First-principles data

Calculations on AuAlF4 (Cmmm) (at the lattice parameters of AgAlF4) with GGA-PBEsol (remark: doubtful) yield an ε∞ (isotropic average) of 3.095 and a polarization-averaged long-wavelength refractive index of 1.759.
With GGA-PBE, we obtain for Ga2PCl (Pmn21) (remark: doubtful) an ε∞ (isotropic average) of 14.19 and a polarization-averaged long-wavelength refractive index of 3.766.
Calculations on Mg2HgS2Se (P3m1) with GGA-PBEsol (remark: doubtful) yield an ε∞ (isotropic average) of 6.732 and a polarization-averaged long-wavelength refractive index of 2.595.
With r2SCAN+D3(BJ)-ATM, we obtain for HfSn3O8 (C222) (on the lattice of HfTi3O8) an ε∞ (isotropic average) of 3.548 and a polarization-averaged long-wavelength refractive index of 1.884.
Calculations on 2H-WSe2 (P63/mmc) (+2.4% biaxial strain in the (0001) plane) with PBE+D3(BJ) (remark: doubtful) yield an ε∞ (isotropic average) of 13.35.
Calculations on K4ZnP2 (R-3m) (+1.5% biaxial strain in the (0001) plane) with GGA-PBEsol (remark: doubtful) yield an ε∞ (isotropic average) of 4.749.
With PBE+D3(BJ), we obtain for zinc-blende ZnS (F-43m) (+1.5% biaxial strain in the (110) plane) an ε∞ (isotropic average) of 5.929 and a polarization-averaged long-wavelength refractive index of 2.435. When unstrained ZnS (cubic, F-43m) is measured, the refractive index is 2.36 (polycrystal, at 600 nm, CVD, hot isostatically pressed, multispectral grade). When unstrained ZnS (sphalerite, F-43m) is measured, the electronic permittivity is 5.2.
With GGA-PBEsol, we obtain for α-quartz BeF2 (+2.25% [11-20]/[0001] shear strain) an ε∞ (isotropic average) of 1.784 and a polarization-averaged long-wavelength refractive index of 1.335. When unstrained BeF2 (amorphous) is measured, the refractive index is 1.275 (visible light, printed wavelength doubtful).
With GGA-PBEsol, we obtain for GaAl5P3As3 (P3m1) ((0001)-plane biaxial strain: +2%) (remark: doubtful) an ε∞ (isotropic average) of 9.549 and a polarization-averaged long-wavelength refractive index of 3.090.
With LDA, we obtain for wurtzite CdS (remark: doubtful) an ε∞ (isotropic average) of 6.587 and a polarization-averaged long-wavelength refractive index of 2.566. Experimentally, CdS (P63mc) has an electronic permittivity of 5.23 and a refractive index of 2.5 (average index).
With LDA, we obtain for ScInGaN3 (Imm2) an ε∞ (isotropic average) of 6.952 and a polarization-averaged long-wavelength refractive index of 2.637.
With PBE+D3(BJ), we obtain for zinc-blende AlAs (at 4 GPa) an ε∞ (isotropic average) of 9.146. When AlAs (F-43m) at ambient pressure is measured, the electronic permittivity is 8.16 (300 K).
With GGA-PBE, we obtain for Na3SI (Pm-3m) (starting from the Pm-3m structure) an ε∞ (isotropic average) of 3.409, a polarization-averaged long-wavelength refractive index of 1.847 and a birefringence (ne − no) of 0.000.
Calculations on GaAl3As4 (Cm) (+3% [001]/[010] shear strain) with LDA (remark: doubtful) yield an ε∞ (isotropic average) of 10.37 and a polarization-averaged long-wavelength refractive index of 3.220. Experiment gives Al0.75Ga0.25As (alloy, F-43m) a refractive index of 3.08 (film, at 1310 nm, m-line grating coupling).
Calculations on 4H-SiC (P63mc) (uniaxially strained by +0.8% along [1-100]) with r²SCAN yield an ε∞ (isotropic average) of 6.635. In the lab, unstrained SiC (4H, P63mc) shows an electronic permittivity of 6.78 (along c).
With GGA-PBEsol, we obtain for wurtzite GaP (+3.6% [0001]/[11-20] shear strain) (remark: doubtful) an ε∞ (isotropic average) of 10.43 and a polarization-averaged long-wavelength refractive index of 3.229. In experiments on unstrained GaP (F-43m), the refractive index is 3.31 (typical value). In experiments on unstrained GaP (zincblende, F-43m), the electronic permittivity is 9.11 (300 K, derived from refractive index data).
Calculations on zinc-blende BP with GGA-PBEsol yield an ε∞ (isotropic average) of 9.302, a polarization-averaged long-wavelength refractive index of 3.050 and a birefringence (ne − no) of 0.000. Experimentally, BP (F-43m) has an electronic permittivity of 7.8 (300 K) and a refractive index of 3.1 (zincblende, visible range).
Calculations on GeSiO4 (Cmmm) with GGA-PBE yield an ε∞ (isotropic average) of 3.860.
Calculations on Y2ScInN4 (Pmmm) with GGA-PBE (remark: doubtful) yield an ε∞ (isotropic average) of 10.89 and a polarization-averaged long-wavelength refractive index of 3.300.
With GGA-PBE, we obtain for InAlPAs (Pmm2) (at 0.5 GPa) (remark: doubtful) an ε∞ (isotropic average) of 10.66.
With PBE+D3(BJ), we obtain for AlBNP (P-6m2) (-1.6% biaxial strain in the (0001) plane) (remark: doubtful) an ε∞ (isotropic average) of 11.46.
With r2SCAN+D3(BJ), we obtain for ferroelectric LiNbO3 (R3c) (-3% uniaxial strain along [1-100], other dimensions held) an ε∞ (isotropic average) of 4.954 and a polarization-averaged long-wavelength refractive index of 2.226. Measurements on unstrained LiNbO3 (R3c) find an electronic permittivity of 4.5 (single crystal, at 1060 nm, square of refractive index at 1.06 um) and a refractive index of 2.2 (at 1550 nm).
Calculations on TlPbBr3 (Pm-3m) with GGA-PBEsol (remark: doubtful) yield an ε∞ (isotropic average) of 4.810 and a polarization-averaged long-wavelength refractive index of 2.193.
Calculations on Na6S5O (P31m) ((0001)-plane biaxial strain: -1%) with GGA-PBE (remark: doubtful) yield an ε∞ (isotropic average) of 3.643 and a polarization-averaged long-wavelength refractive index of 1.909.
Calculations on β-AgI (P63mc) with GGA-PBEsol (remark: doubtful) yield an ε∞ (isotropic average) of 5.454 and a polarization-averaged long-wavelength refractive index of 2.336. Experiment gives AgI (P63mc) an electronic permittivity of 4.2 (β (wurtzite)) and a refractive index of 2.21 (iodargyrite, at 589 nm).
Calculations on CdZn3Te4 (P3m1) (+2.4% biaxial strain in the (0001) plane, other dimensions held) with GGA-PBEsol (remark: doubtful) yield an ε∞ (isotropic average) of 9.298 and a polarization-averaged long-wavelength refractive index of 3.049.
Calculations on InGa3S4 (P3m1) with PBE+D3(BJ) (remark: doubtful) yield an ε∞ (isotropic average) of 6.795 and a polarization-averaged long-wavelength refractive index of 2.607.
With GGA-PBE, we obtain for Ti2Si3C5 (R3m) (on the lattice of Zr2Si3C5) (remark: doubtful) an ε∞ (isotropic average) of 12.83 and a polarization-averaged long-wavelength refractive index of 3.582.
With GGA-PBE, we obtain for tetragonal PbTiO3 (P4mm) (at 10 GPa) an ε∞ (isotropic average) of 7.838 and a polarization-averaged long-wavelength refractive index of 2.800. Experimentally, PbTiO3 (P4mm) at ambient pressure has an electronic permittivity of 6.25 and a refractive index of 2.668 (ceramic, at 633 nm).
With r²SCAN, we obtain for Zn2SSe (P-4m2) an ε∞ (isotropic average) of 5.901.
With r²SCAN, we obtain for β-GaN ((001)-plane biaxial strain: +1.2%) an ε∞ (isotropic average) of 5.556. Experimentally, unstrained GaN (zinc blende, F-43m) has an electronic permittivity of 5.35 (single crystal, 300 K).
Calculations on MgZnPI (P3m1) (at 8 GPa) with GGA-PBEsol (remark: doubtful) yield an ε∞ (isotropic average) of 7.791 and a polarization-averaged long-wavelength refractive index of 2.791.